HSE06 hybrid DFT predicts that the (Cuᵢ + Si_Hf) complex in baddeleyite-type hafnium dioxide (charge +2, spin 1/2, about C1 symmetry, nucleus: O with 1 Cu at 1.95 Å and 3 Hf at 2.13 to 2.27 Å, 1.95 Å from the atom with the most spin) has a ¹⁷O A_iso of -35.4 MHz, a uniaxial hyperfine constant b of the oxygen-17 nucleus (A∥ = a + 2b) of -14.4 MHz, a ¹⁷O quadrupole coupling constant of -3.25 MHz, an asymmetry parameter of the electric-field-gradient (EFG) tensor of 0.77, a ∫(ρ↑ − ρ↓) dV over the atom's Voronoi cell of 0.078 electrons and a s-orbital spin population in the atom's PAW sphere of 0.005 electrons.